Computed values

compound & system & functional & remark & initial-state chemical shift of the O 1s binding energy from its mean in the defect-free film [eV] & ΔE$_B$(O 1s, initial state) with respect to the same site in the defect-free cell [eV] \\
\hline
In$_2$O$_3$ (amorphous) & O atom (bonded to 4 In; 3.33 Å from the defect) at an O vacancy (charge 0; the missing O was bonded to 4 In; nearest metals In at 1.7 Å, In at 2.2 Å, In at 2.3 Å, In at 2.6 Å and In at 3.8 Å) & r²SCAN & not checked against measurements; a learned potential made the glass; it may ionize in a larger cell; includes a lasting rearrangement of the glass; with the core hole its sign may differ & 0.40 & 0.15 \\
amorphous In-Ga-Zn oxide (In:Ga:Zn = 10:1:1) & O atom (bonded to 3 In; 3.04 Å from the defect) at an O vacancy (charge +2; the missing O was bonded to 4 In; nearest metals In at 2.3 Å, In at 2.5 Å, In at 2.5 Å, In at 3.1 Å and In at 3.6 Å) & r²SCAN & not checked against measurements; a learned potential made the glass; without the cell's charged background, about 0.2 eV higher per unit of positive charge; with the core hole its sign may differ & 0.38 & 0.54 \\
a-InGaZnO$_4$ obtained at a quenching rate of 3 K ps⁻¹ & O atom (bonded to 1 In and 2 Ga; to 2 In and 2 Ga without the defect; 2.72 Å from the defect) at an O vacancy holding one H (charge -1; as H on metal; the missing O was bonded to 1 In, 1 Ga and 2 Zn; nearest metals Zn at 1.3 Å, Ga at 1.9 Å, Zn at 1.9 Å, In at 2.6 Å and Ga at 3.2 Å) & r²SCAN & not checked against measurements; a learned potential made the glass; it may ionize in a larger cell; metals trap two of the electrons, and in HSE06 such forms are almost never as stable as charge +1; without the cell's charged background, about 0.2 eV higher per unit of positive charge; with the core hole its sign may differ & 0.34 & 0.02 \\
amorphous In-Ga-O with In:Ga = 1:2 & O atom (bonded to 1 In and 2 Ga; 2.82 Å from the defect) at an O vacancy holding two H (charge +2; as one H on metal and a hydroxyl; the missing O was bonded to 2 Ga; nearest metals Ga at 1.8 Å, Ga at 2.0 Å, Ga at 2.7 Å, In at 3.3 Å and In at 3.5 Å) & r²SCAN & not checked against measurements; a learned potential made the glass; without the cell's charged background, about 0.2 eV higher per unit of positive charge; with the core hole its sign may differ & 0.59 & 0.12 \\
a-InGaZnO (In:Ga:Zn = 3:2:1) & O atom (bonded to 3 In and 1 Ga; 3.08 Å from the defect) at an O vacancy (charge 0; the missing O was bonded to 3 In and 1 Ga; nearest metals Ga at 1.6 Å, In at 2.0 Å, In at 2.6 Å, In at 2.6 Å and In at 3.6 Å) & r²SCAN & not checked against measurements; a learned potential made the glass; with the core hole its sign may differ & -0.12 & -0.01 \\
a-InGaZnO (In:Ga:Zn = 2:1:2) & O atom (bonded to 2 In and 1 Ga; 2.77 Å from the defect) at interstitial H (charge -1; as H on metal; nearest metals Ga at 1.6 Å, Ga at 1.9 Å, Zn at 3.1 Å, In at 3.1 Å and Ga at 3.4 Å) & r²SCAN & not checked against measurements; a learned potential made the glass; usually not the lowest form at this charge; includes a lasting rearrangement of the glass; without the cell's charged background, about 0.2 eV higher per unit of positive charge; with the core hole its sign may differ & -0.13 & 0.22 \\
amorphous In-Zn-O with In:Zn = 5:1 & O atom (bonded to 4 In; 3.07 Å from the defect) at an O vacancy (charge 0; the missing O was bonded to 4 In; nearest metals In at 1.9 Å, In at 2.3 Å, In at 2.5 Å, In at 2.7 Å and Zn at 3.1 Å) & r²SCAN & not checked against measurements; a learned potential made the glass; it may ionize in a larger cell; with the core hole its sign may differ & 0.23 & 0.12 \\
amorphous Ga-Zn oxide (Ga:Zn = 1:5) & O atom (bonded to 4 Zn; 3.62 Å from the defect) at an O vacancy holding two H (charge +2; as one H on metal and a hydroxyl; the missing O was bonded to 2 Ga and 1 Zn; nearest metals Ga at 1.7 Å, Zn at 2.0 Å, Ga at 2.9 Å, Zn at 3.0 Å and Ga at 3.3 Å) & r²SCAN & not checked against measurements; a learned potential made the glass; without the cell's charged background, about 0.2 eV higher per unit of positive charge; with the core hole its sign may differ & -0.25 & 0.19 \\
amorphous Ga-Zn-O with Ga:Zn = 2:1 & O atom (bonded to 3 Ga; 3.74 Å from the defect) at an O vacancy (charge 0; the missing O was bonded to 2 Ga and 1 Zn; nearest metals Ga at 1.6 Å, Zn at 1.8 Å, Ga at 2.3 Å, Ga at 2.5 Å and Zn at 3.4 Å) & r²SCAN & not checked against measurements; a learned potential made the glass; with the core hole its sign may differ & 0.22 & 0.31 \\
amorphous In-Zn-O with In:Zn = 1:5 & O atom (bonded to 2 In and 1 Zn; to 2 In and 2 Zn without the defect; 2.31 Å from the defect) at an O vacancy (charge 0; the missing O was bonded to 2 In and 2 Zn; nearest metals In at 1.2 Å, Zn at 2.0 Å, In at 2.5 Å, Zn at 2.7 Å and Zn at 3.6 Å) & r²SCAN & not checked against measurements; a learned potential made the glass; with the core hole its sign may differ & 0.15 & 0.07 \\
amorphous In-Ga-O with In:Ga = 3:1 & O atom (bonded to 3 In and 1 Ga; 2.75 Å from the defect) at interstitial H (charge +1; as a hydroxyl; nearest metals In at 2.6 Å, Ga at 2.6 Å, Ga at 2.7 Å, In at 2.9 Å and In at 2.9 Å) & r²SCAN & not checked against measurements; a learned potential made the glass; without the cell's charged background, about 0.2 eV higher per unit of positive charge; with the core hole its sign may differ & -0.47 & 0.08 \\
a-InGaZnO (In:Ga:Zn = 5:1:6) & O atom (bonded to 2 In and 2 Zn; 3.10 Å from the defect) at an O vacancy holding one H (charge +1; as H on metal; the missing O was bonded to 2 In and 2 Zn; nearest metals Zn at 2.0 Å, In at 2.1 Å, In at 2.1 Å, Ga at 3.7 Å and Ga at 3.7 Å) & r²SCAN & not checked against measurements; a learned potential made the glass; includes a lasting rearrangement of the glass; without the cell's charged background, about 0.2 eV higher per unit of positive charge; with the core hole its sign may differ & 0.10 & 0.07 \\
amorphous In-Ga-O with In:Ga = 1:5 & O atom (bonded to 3 Ga; 3.35 Å from the defect) at interstitial H (charge -1; as a hydroxyl; nearest metals Ga at 2.6 Å, Ga at 2.7 Å, Ga at 2.8 Å, Ga at 2.9 Å and Ga at 3.0 Å) & r²SCAN & not checked against measurements; a learned potential made the glass; metals trap two of the electrons, and in HSE06 such forms are almost never as stable as charge +1; includes a lasting rearrangement of the glass; without the cell's charged background, about 0.2 eV higher per unit of positive charge; with the core hole its sign may differ & 0.28 & 0.31 \\
a-InGaZnO (In:Ga:Zn = 2:1:3) & O atom (neighbours Zn at 1.94 Å (which has 3 O), Zn at 1.97 Å (3 O), Zn at 2.01 Å (4 O), Zn at 2.06 Å (4 O); 3.24 Å from the defect) at an O vacancy (charge 0; the missing O was bonded to 2 In and 2 Zn; nearest metals In at 1.3 Å, Zn at 2.1 Å, In at 2.4 Å, Zn at 3.1 Å and Zn at 3.1 Å) & r²SCAN & not checked against measurements; a learned potential made the glass; with the core hole its sign may differ & 0.56 & 0.22 \\
a-InGaZnO (In:Ga:Zn = 2:3:1) & O atom (bonded to 3 In and 1 Zn; 3.45 Å from the defect) at an O vacancy (charge +2; the missing O was bonded to 1 In and 2 Ga; nearest metals Ga at 2.2 Å, In at 2.2 Å, Ga at 2.8 Å, Zn at 3.0 Å and In at 3.1 Å) & r²SCAN & not checked against measurements; a learned potential made the glass; without the cell's charged background, about 0.2 eV higher per unit of positive charge; with the core hole its sign may differ & -0.52 & 0.04 \\
amorphous In-Zn-O with In:Zn = 1:3 & O atom (bonded to 2 In and 1 Zn; 2.60 Å from the defect) at an O vacancy holding one H (charge +1; as H on metal; the missing O was bonded to 3 In and 1 Zn; nearest metals In at 2.0 Å, In at 2.3 Å, Zn at 2.6 Å, In at 2.7 Å and In at 3.6 Å) & r²SCAN & not checked against measurements; a learned potential made the glass; without the cell's charged background, about 0.2 eV higher per unit of positive charge; with the core hole its sign may differ & -0.41 & 0.05 \\
a-InGaZnO (In:Ga:Zn = 3:1:1) & O atom (bonded to 3 In; 2.80 Å from the defect) at an O vacancy with one H 2.7 Å away (charge -1; as H on metal; the missing O was bonded to 4 In; the metals nearest to the vacant site are In at 1.9 Å, In at 2.3 Å, In at 2.6 Å, In at 2.7 Å and In at 2.8 Å) & r²SCAN & not checked against measurements; a learned potential made the glass; it may ionize in a larger cell; metals trap two of the electrons, and in HSE06 such forms are almost never as stable as charge +1; without the cell's charged background, about 0.2 eV higher per unit of positive charge; with the core hole its sign may differ & -0.76 & 0.16 \\
a-InGaZnO (In:Ga:Zn = 1:1:4) & O atom (bonded to 1 In, 1 Ga and 1 Zn; 2.70 Å from the defect) at an O vacancy holding two H (charge 0; as two H on metals; the missing O was bonded to 1 In, 1 Ga and 2 Zn; nearest metals Ga at 1.8 Å, Zn at 2.1 Å, In at 2.4 Å, Zn at 2.6 Å and Ga at 3.3 Å) & r²SCAN & not checked against measurements; a learned potential made the glass; with the core hole its sign may differ & 0.11 & -0.10 \\
amorphous Ga-Zn-O with Ga:Zn = 5:1 & O atom (bonded to 3 Ga; to 2 Ga and 1 Zn without the defect; 3.33 Å from the defect) at an O vacancy with two H 2.7 and 4.2 Å away (charge +2; as one H on metal and a hydroxyl; the missing O was bonded to 3 Ga; the metals nearest to the vacant site are Ga at 2.0 Å, Ga at 2.1 Å, Ga at 2.4 Å, Ga at 2.8 Å and Ga at 3.4 Å) & r²SCAN & not checked against measurements; a learned potential made the glass; without the cell's charged background, about 0.2 eV higher per unit of positive charge; with the core hole its sign may differ & 0.41 & 0.57 \\
a-InGaZnO (In:Ga:Zn = 4:2:3) & O atom (bonded to 2 In, 1 Ga and 1 Zn; 3.85 Å from the defect) at an O vacancy holding one H (charge -1; as H on metal; the missing O was bonded to 2 In and 1 Ga; nearest metals In at 1.8 Å, In at 1.8 Å, Ga at 2.1 Å, In at 3.1 Å and Ga at 3.2 Å) & r²SCAN & not checked against measurements; a learned potential made the glass; it may ionize in a larger cell; metals trap two of the electrons, and in HSE06 such forms are almost never as stable as charge +1; without the cell's charged background, about 0.2 eV higher per unit of positive charge; with the core hole its sign may differ & -0.15 & -0.08 \\
amorphous In-Ga-O with In:Ga = 1:1 & O atom (bonded to 1 In and 2 Ga; 3.42 Å from the defect) at an O vacancy (charge +2; the missing O was bonded to 1 In and 2 Ga; nearest metals Ga at 2.2 Å, Ga at 2.3 Å, In at 2.5 Å, Ga at 2.8 Å and Ga at 3.6 Å) & r²SCAN & not checked against measurements; a learned potential made the glass; without the cell's charged background, about 0.2 eV higher per unit of positive charge; with the core hole its sign may differ & 0.66 & 0.52 \\
amorphous In-Ga oxide (In:Ga = 2:1) & O atom (neighbours In at 2.02 Å (which has 5 O), In at 2.05 Å (5 O), In at 2.19 Å (6 O); 2.14 Å from the defect) at an O vacancy (charge +2; the missing O was bonded to 4 In; nearest metals In at 2.3 Å, In at 2.3 Å, In at 2.5 Å, In at 2.7 Å and Ga at 3.8 Å) & r²SCAN & not checked against measurements; a learned potential made the glass; without the cell's charged background, about 0.2 eV higher per unit of positive charge; with the core hole its sign may differ & -0.28 & -0.90 \\
amorphous In-Zn-O with In:Zn = 2:1 & O atom (bonded to 2 In and 2 Zn; 3.45 Å from the defect) at an O vacancy (charge +2; the missing O was bonded to 1 In and 3 Zn; nearest metals Zn at 1.9 Å, Zn at 2.3 Å, Zn at 2.4 Å, In at 2.5 Å and In at 3.3 Å) & r²SCAN & not checked against measurements; a learned potential made the glass; without the cell's charged background, about 0.2 eV higher per unit of positive charge; with the core hole its sign may differ & -0.24 & -0.08 \\
a-InGaZnO (In:Ga:Zn = 4:1:1) & O atom (bonded to 2 In, 1 Ga and 1 Zn; 3.52 Å from the defect) at an O vacancy with one H 2.6 Å away (charge -1; as H on metal; the missing O was bonded to 3 In and 1 Zn; the metals nearest to the vacant site are Ga at 1.7 Å, In at 1.7 Å, In at 2.5 Å, In at 2.9 Å and Zn at 3.2 Å) & r²SCAN & not checked against measurements; a learned potential made the glass; metals trap two of the electrons, and in HSE06 such forms are almost never as stable as charge +1; without the cell's charged background, about 0.2 eV higher per unit of positive charge; with the core hole its sign may differ & -0.08 & 0.18 \\